Computed values

Crystal & Case & Theory & Remark & Result \\
\hline
OH-terminated amorphous SiO$_{2}$ (4.1 OH nm⁻²) & reaction O-H* + Hf(MeCp)2Me2 → O-Hf(MeCp)2Me* + CH4 (Hf(MeCp)2Me2 = dimethylbis(methylcyclopentadienyl)hafnium) at a full inhibitor layer of acetic acid (bound by AcOH + OH* → C2H3O2* + H2O; 3.4 per nm²), less one molecule per cell,, 1.45 nm² surface unit cell & r2SCAN+rVV10 & not checked against measurements; one patch of a glass that a learned potential made; the separated products may be too high; the slab has a lower form & overall reaction energy, separated reactants to separated products -2.13 eV \\
H interstitial defect near the SiO$_{2}$–GaN(1$\bar{1}$00) interface & 5.7 Å into the GaN from interface 1, bonded to 1 Ga + 1 N at charge +1, bonded to 3 Ga at charge -1, Fermi level at the VBM of GaN, against H2 molecules & r²SCAN & one site in one model; the H stays a proton, with its electrons on the stack's own atoms; not checked against measurements & ΔE$_{f}$, charge state 0 2.62 eV \\
reaction Ti(CH3CH(CH3)O)4* → Ti(CH3CH(CH3)O)3* + CH3CH(CH3)O* on N/Ti-terminated TiN(100) & - & harmonic transition-state theory on r2SCAN+rVV10//rev-vdW-DF2 & the same calculation in rev-vdW-DF2 missed its lab check on barriers & 200 °C forward rate constant, log10(k/s⁻¹) -4.4; 300 °C forward rate constant, log10(k/s⁻¹) -1.2; 400 °C forward rate constant, log10(k/s⁻¹) 1.0; log10 of the backward rate constant in site⁻¹ s⁻¹ at 300 °C and unit coverages 8.6; common logarithm of the reaction probability per molecule striking the surface from the gas at 300 °C 0.0 \\
corundum (aluminum(III) oxide) & aluminum-site indium (In$_\text{Al}$), charge 0, atom: Al with 6 O at 1.86 to 1.96 Å, 3.7 Å from the defect & HSE06 ΔSCF on r2SCAN geometries & such values missed their lab check, which had only other elements & Al 2p core-level binding energy shift from the defect-free crystal 0.06 eV \\
gaseous AcOMe & name: methyl acetate & r2SCAN-D4//ωB97X-D3(BJ) & - & adiabatic ionization energy (AIE) 9.84 eV \\
gaseous TiCl3(NH2)⁺ & doublet, cation of: amidotrichlorotitanium & ωB97X-D3(BJ) & - & Hirshfeld spin on NH2 0.92 \\
Sc-doped wurtzite AlN with Sc on 41.7% of cation sites & (0001) film, in-plane biaxial strain +2%, a single quasi-random Al$_{28}$Sc$_{20}$N$_{48}$ configuration, best (lowest) unconstrained path found for reversing P in 48 f.u. & HSE06 on r2SCAN+rVV10 geometries & - & calculated band gap (at the transition state) 3.10 eV \\
subsurface interstitial C under the Si-terminated C54-TiSi2(111) surface & axes a < b < c, 1.5 C atoms/nm², most stable site 2.15 to 4.3 Å deep & RPBE on rescaled rev-vdW-DF2 geometries & the same calculation in rev-vdW-DF2 missed its lab check on pure metals; the clean surface is partly reconstructed & absorption energy (C referenced to gas-phase CH$_{4}$ − 2 H$_{2}$, negative = exothermic) 3.38 eV \\